PET-OMat-S (machine-learned potential) run on trigonal B6AsSb5 [#156] finished: energy of formation = 0.35 eV/atom
LAK run on rhombohedral NbMoS4 [#160] (remark: doubtful: it includes the strain energy of another functional's geometry) finished: energy of formation = -1.03 eV/atom
DFT (PBE) run on orthorhombic HfAlB4 [#47] finished: energy of formation = -0.45 eV/atom
DFT (PBEsol) run on orthorhombic RuWO5 [#38] finished: energy of formation = -1.62 eV/atom